First-principles data

Task: estimate the DFT-PBEsol result for the S_Br defect in a sheet of Sr2SeBr2 (1-in-14 replacement).
Answer: ionization potential (IP) 6.54 eV